Simulation summary

NiPS3 [C2/m, No. 12], at 300 K | r2SCAN+rVV10 | median free path of the heat carriers 59 nm | median group velocity of heat-carrying phonons 3.6 km s⁻¹ | thermal-conductivity-weighted median phonon lifetime 16 ps